DFT results

crystal, case, theory, remark, vertical level above valence band of Si (charge +2 to +1) [eV], relaxation energy after the vertical transition (charge +2 to +1) [eV], mass-weighted displacement ΔQ between the charge states (+2/+1) [amu^½ Å]
missing N atom near the interface of a Si3N4 film on Si(111), "3.6 Å from interface 2 in a-Si3N4, coordinated by 3 Si", HSE06, one site in one model; one charge is only metastable; the glass itself may hold the carrier; includes a wider rearrangement of the stack; the carrier is trapped on other atoms nearby; its rebonding leaves an atom further out short of a bond; not converged with the cell's size; this method missed its lab check; includes rebonding, 1.11, 1.45, 15.3